Computed values

A15 Nb₃Si (Pm3̄n) was studied in r2SCAN+rVV10, where its density of states within about 0.2 eV of the Fermi energy equals 1.240 states/eV per atom.